When zinc-blende magnesium telluride is calculated with GGA-PBEsol, the K_0 is 37 GPa.